CuAl$_3$P$_2$Se$_2$ (P$\bar{4}$m2) by a thermal average over PBEsol's bands (fitted to HSE06's, with spin-orbit coupling) → HSE06 hole conductivity mass m*$_{cond}$ 1.044 m0